Computed values

Ir(CH2CH)(C2H4)(acac)(ads) on Ir(100), acac: acetylacetonate | rev-vdW-DF2 | nearest-neighbour distance from adsorbate Ir to surface Ir 2.60 Å | shortest adsorbate-to-substrate C–Ir bond distance 2.06 Å | shortest adsorbate-to-substrate O–Ir bond distance 2.00 Å | longest Ir-C bond length in the adsorbate 2.19 Å | longest C–C bond in the adsorbed species 1.52 Å | d_Ir–O of the adsorbed species 2.35 Å